formula, case, method, remark, result
amorphous In-Ga-Zn-O (In:Ga:Zn = 1:4:1), "O atom (neighbours Ga at 1.94 Å (which has 5 O), In at 2.13 Å (5 O), Ga at 2.15 Å (5 O), In at 2.18 Å (6 O); 2.41 Å from the defect) at an O vacancy holding one H (charge +1; as H on metal; the missing O was bonded to 1 In, 2 Ga and 1 Zn; nearest metals Ga at 1.8 Å, Zn at 2.1 Å, Ga at 2.3 Å, In at 2.4 Å and Ga at 3.5 Å)", HSE06 on r2SCAN geometries, such values missed their lab check; a learned potential made the glass, nuclear quadrupole coupling constant C_Q of ¹⁷O -2.68 MHz; electric field gradient asymmetry parameter 0.56
amorphous form of Ga2O3, "O atom (neighbours Ga at 1.85 Å (which has 4 O), Ga at 1.91 Å (3 O), Ga at 1.92 Å (4 O); 2.61 Å from the defect) at interstitial H (charge -1; as H on metal; nearest metals Ga at 1.5 Å, Ga at 2.2 Å, Ga at 2.7 Å, Ga at 2.8 Å and Ga at 2.9 Å)", HSE06 on r2SCAN geometries, such values missed their lab check; a learned potential made the glass; usually not the lowest form at this charge, nuclear quadrupole coupling constant C_Q of ¹⁷O 6.00 MHz; electric field gradient asymmetry parameter 0.66
amorphous indium-gallium oxide (2:1 In:Ga), "O atom (bonded to 2 In and 1 Ga at 1.86 to 2.07 Å), undefected host, quenched structure no. 3", HSE06 on r2SCAN geometries, such values missed their lab check; a learned potential made the glass, nuclear quadrupole coupling constant C_Q of ¹⁷O 5.45 MHz
amorphous In-Ga-Zn-O (In:Ga:Zn = 1:2:1), "O atom (bonded to 1 In and 3 Zn; 3.41 Å from the defect) at an O vacancy (charge 0; the missing O was bonded to 1 In, 1 Ga and 1 Zn; nearest metals Ga at 1.6 Å, Zn at 1.8 Å, In at 2.5 Å, Zn at 3.2 Å and Ga at 3.3 Å)", LAK on r2SCAN geometries, such values missed their lab check; a learned potential made the glass, nuclear quadrupole coupling constant C_Q of ¹⁷O 3.13 MHz
amorphous indium-gallium oxide (1:2 In:Ga), "O atom (of a hydroxyl; neighbours Ga at 1.85 Å (which has 4 O), In at 2.20 Å (6 O); H at 1.003 Å; 1.0 Å from the defect) at interstitial H (charge +1; as a hydroxyl; nearest metals Ga at 2.4 Å, Ga at 2.5 Å, In at 2.6 Å, Ga at 2.9 Å and In at 3.3 Å)", HSE06 on r2SCAN geometries, such values missed their lab check; a learned potential made the glass; includes a lasting rearrangement of the glass, nuclear quadrupole coupling constant C_Q of ¹⁷O 6.65 MHz; electric field gradient asymmetry parameter 0.65
amorphous Ga-Zn oxide (Ga:Zn = 5:1), "O atom (bonded to 3 Ga; to 2 Ga without the defect; 2.51 Å from the defect) at an O vacancy (charge 0; the missing O was bonded to 3 Ga and 1 Zn; nearest metals Ga at 1.6 Å, Ga at 1.8 Å, Ga at 2.1 Å, Zn at 2.7 Å and Ga at 3.5 Å)", LAK on r2SCAN geometries, such values missed their lab check; a learned potential made the glass, nuclear quadrupole coupling constant C_Q of ¹⁷O -4.37 MHz
amorphous indium-gallium oxide (1:5 In:Ga), "O atom (bonded to 1 In and 2 Ga; 2.64 Å from the defect) at an O vacancy with one H 2.8 Å away (charge -1; as H on metal; the missing O was bonded to 3 Ga; the metals nearest to the vacant site are Ga at 1.5 Å, Ga at 1.7 Å, Ga at 2.2 Å, Ga at 3.2 Å and Ga at 3.3 Å)", HSE06 on r2SCAN geometries, "such values missed their lab check; a learned potential made the glass; metals trap two of the electrons, and in HSE06 such forms are almost never as stable as charge +1", nuclear quadrupole coupling constant C_Q of ¹⁷O 4.99 MHz
amorphous gallium-zinc oxide (1:1 Ga:Zn), "O atom (bonded to 1 Ga and 3 Zn; 3.78 Å from the defect) at an O vacancy holding two H (charge +2; as one H on metal and a hydroxyl; the missing O was bonded to 2 Ga and 1 Zn; nearest metals Ga at 1.8 Å, Zn at 2.2 Å, Ga at 2.9 Å, Zn at 3.1 Å and Ga at 3.2 Å)", HSE06 on r2SCAN geometries, such values missed their lab check; a learned potential made the glass, nuclear quadrupole coupling constant C_Q of ¹⁷O -1.73 MHz
amorphous In-Ga oxide (In:Ga = 1:1), "O atom (bonded to 2 In and 1 Ga; 2.88 Å from the defect) at an O vacancy holding two H (charge 0; as two H on metals; the missing O was bonded to 2 In and 2 Ga; nearest metals Ga at 2.2 Å, Ga at 2.2 Å, In at 2.3 Å, In at 2.8 Å and In at 3.4 Å)", LAK on r2SCAN geometries, such values missed their lab check; a learned potential made the glass, nuclear quadrupole coupling constant C_Q of ¹⁷O 5.73 MHz
amorphous indium-zinc oxide (2:1 In:Zn), "O atom (bonded to 4 In; 3.42 Å from the defect) at interstitial H (charge -1; as a hydroxyl; nearest metals In at 2.4 Å, In at 2.7 Å, In at 2.7 Å, In at 2.8 Å and Zn at 2.8 Å)", LAK on r2SCAN geometries, "such values missed their lab check; a learned potential made the glass; the structure isn't a minimum in HSE06; it may ionize in a larger cell; metals trap two of the electrons, and in HSE06 such forms are almost never as stable as charge +1", nuclear quadrupole coupling constant C_Q of ¹⁷O 2.93 MHz
amorphous form of In2O3, "O atom (bonded to 4 In; 3.93 Å from the defect) at interstitial H (charge -1; as a hydroxyl; nearest metals In at 2.6 Å, In at 2.7 Å, In at 2.7 Å, In at 2.7 Å and In at 2.9 Å)", HSE06 on r2SCAN geometries, "such values missed their lab check; a learned potential made the glass; it may ionize in a larger cell; metals trap two of the electrons, and in HSE06 such forms are almost never as stable as charge +1", nuclear quadrupole coupling constant C_Q of ¹⁷O 2.66 MHz
amorphous In-Ga-Zn-O (In:Ga:Zn = 2:1:2), "O atom (bonded to 1 In and 2 Ga; 2.99 Å from the defect) at interstitial H (charge -1; as H on metal; nearest metals Ga at 1.6 Å, Ga at 1.9 Å, Zn at 3.1 Å, In at 3.1 Å and Ga at 3.4 Å)", r2SCAN, such values missed their lab check; a learned potential made the glass; usually not the lowest form at this charge; includes a lasting rearrangement of the glass, nuclear quadrupole coupling constant C_Q of ¹⁷O 4.69 MHz; electric field gradient asymmetry parameter 0.34
amorphous gallium-zinc oxide (1:2 Ga:Zn), "O atom (bonded to 2 Ga and 2 Zn; 3.52 Å from the defect) at interstitial H (charge -1; as a hydroxyl; nearest metals Zn at 2.5 Å, Ga at 2.5 Å, Zn at 2.6 Å, Zn at 2.7 Å and Zn at 3.0 Å)", LAK on r2SCAN geometries, "such values missed their lab check; a learned potential made the glass; metals trap two of the electrons, and in HSE06 such forms are almost never as stable as charge +1; includes a lasting rearrangement of the glass", nuclear quadrupole coupling constant C_Q of ¹⁷O -2.84 MHz
amorphous In-Ga-Zn-O (In:Ga:Zn = 10:1:1), "O atom (bonded to 3 In; 3.14 Å from the defect) at an O vacancy holding two H (charge +2; as one H on metal and a hydroxyl; the missing O was bonded to 2 Ga and 1 Zn; nearest metals Ga at 1.8 Å, Zn at 1.9 Å, Ga at 2.8 Å, Ga at 3.2 Å and In at 3.5 Å)", HSE06 on r2SCAN geometries, "such values missed their lab check; a learned potential made the glass; the sign means little, as η is near 1", nuclear quadrupole coupling constant C_Q of ¹⁷O 4.62 MHz
amorphous In-Ga-Zn oxide (In:Ga:Zn = 2:3:1), "O atom (bonded to 2 In and 2 Ga; 2.81 Å from the defect) at an O vacancy with one H 2.1 Å away (charge -1; as H on metal; the missing O was bonded to 1 In and 2 Ga; the metals nearest to the vacant site are Ga at 1.6 Å, Ga at 1.6 Å, In at 2.3 Å, Ga at 3.5 Å and Ga at 3.8 Å)", HSE06 on r2SCAN geometries, "such values missed their lab check; a learned potential made the glass; metals trap two of the electrons, and in HSE06 such forms are almost never as stable as charge +1", nuclear quadrupole coupling constant C_Q of ¹⁷O -3.82 MHz
amorphous InGaZnO4, "O atom (bonded to 2 Ga and 1 Zn; 2.40 Å from the defect) at an O vacancy holding one H (charge -1; as H on metal; the missing O was bonded to 1 In, 1 Ga and 1 Zn; nearest metals Ga at 1.7 Å, Zn at 1.7 Å, In at 2.4 Å, Ga at 2.6 Å and In at 2.9 Å)", r2SCAN, "such values missed their lab check; a learned potential made the glass; it may ionize in a larger cell; metals trap two of the electrons, and in HSE06 such forms are almost never as stable as charge +1", nuclear quadrupole coupling constant C_Q of ¹⁷O 5.26 MHz; electric field gradient asymmetry parameter 0.10
amorphous In-Ga-Zn-O (In:Ga:Zn = 1:3:6), "O atom (bonded to 1 Ga and 3 Zn; to 1 Ga and 2 Zn without the defect; 3.53 Å from the defect) at interstitial H (charge -1; as a hydroxyl; nearest metals Zn at 2.4 Å, In at 2.6 Å, Ga at 2.6 Å, Ga at 2.6 Å and Zn at 2.7 Å)", r2SCAN, "such values missed their lab check; a learned potential made the glass; metals trap two of the electrons, and in HSE06 such forms are almost never as stable as charge +1", nuclear quadrupole coupling constant C_Q of ¹⁷O 1.89 MHz; electric field gradient asymmetry parameter 0.89
amorphous Ga-Zn oxide (Ga:Zn = 1:5), "O atom (bonded to 2 Ga and 1 Zn; 3.26 Å from the defect) at interstitial H (charge -1; as H on metal; nearest metals Zn at 1.6 Å, Zn at 1.7 Å, Zn at 2.8 Å, Zn at 3.1 Å and Zn at 3.2 Å)", r2SCAN, "such values missed their lab check; a learned potential made the glass; usually not the lowest form at this charge; includes a lasting rearrangement of the glass; the sign means little, as η is near 1", nuclear quadrupole coupling constant C_Q of ¹⁷O 4.71 MHz; electric field gradient asymmetry parameter 0.91
amorphous gallium-zinc oxide (2:1 Ga:Zn), "O atom (bonded to 2 Ga and 2 Zn; 2.68 Å from the defect) at interstitial H (charge -1; as H on metal; nearest metals Ga at 1.7 Å, Zn at 1.8 Å, Ga at 2.2 Å, Zn at 3.0 Å and Ga at 3.1 Å)", LAK on r2SCAN geometries, such values missed their lab check; a learned potential made the glass; usually not the lowest form at this charge, nuclear quadrupole coupling constant C_Q of ¹⁷O -1.84 MHz
amorphous In-Ga-Zn-O (In:Ga:Zn = 3:2:1), "O atom (bonded to 1 In, 1 Ga and 2 Zn; to 1 Ga and 2 Zn without the defect; 3.06 Å from the defect) at an O vacancy holding one H (charge +1; as H on metal; the missing O was bonded to 1 In, 1 Ga and 2 Zn; nearest metals Ga at 1.9 Å, Zn at 2.3 Å, In at 2.5 Å, Zn at 2.6 Å and Ga at 3.2 Å)", LAK on r2SCAN geometries, such values missed their lab check; a learned potential made the glass; includes a lasting rearrangement of the glass, nuclear quadrupole coupling constant C_Q of ¹⁷O 3.57 MHz
amorphous indium-zinc oxide (1:3 In:Zn), "O atom (bonded to 2 In and 2 Zn; 3.85 Å from the defect) at an O vacancy (charge +2; the missing O was bonded to 4 Zn; nearest metals Zn at 1.8 Å, Zn at 1.9 Å, Zn at 2.0 Å, Zn at 2.1 Å and Zn at 3.0 Å)", HSE06 on r2SCAN geometries, such values missed their lab check; a learned potential made the glass, nuclear quadrupole coupling constant C_Q of ¹⁷O -3.40 MHz
amorphous indium-zinc oxide (5:1 In:Zn), "O atom (bonded to 2 In and 2 Zn at 2.00 to 2.50 Å), undefected host, quenched structure no. 7", HSE06 on r2SCAN geometries, such values missed their lab check; a learned potential made the glass, nuclear quadrupole coupling constant C_Q of ¹⁷O 2.75 MHz
amorphous indium-zinc oxide (1:5 In:Zn), "O atom (bonded to 4 Zn at 1.92 to 2.00 Å), undefected host, quenched structure no. 5", r2SCAN, such values missed their lab check; a learned potential made the glass, nuclear quadrupole coupling constant C_Q of ¹⁷O -1.57 MHz; electric field gradient asymmetry parameter 0.77
amorphous In-Ga-Zn oxide (In:Ga:Zn = 2:1:3), "O atom (bonded to 4 In; 3.62 Å from the defect) at an O vacancy holding one H (charge +1; as H on metal; the missing O was bonded to 1 In and 2 Zn; nearest metals Zn at 1.8 Å, In at 2.0 Å, Zn at 2.6 Å, Zn at 3.4 Å and Zn at 3.4 Å)", HSE06 on r2SCAN geometries, such values missed their lab check; a learned potential made the glass, nuclear quadrupole coupling constant C_Q of ¹⁷O -3.67 MHz